{"compound": "BaZn2Bi2", "space_group": "P-3m1", "method": "PET-OMat-S (machine-learned potential)", "G_VRH [GPa]": 10.65, "VRH-averaged elastic modulus E [GPa]": 28.78, "C11 [GPa]": 56.37, "C12 [GPa]": 16.41, "C13 [GPa]": 24.53, "C33 [GPa]": 47.06}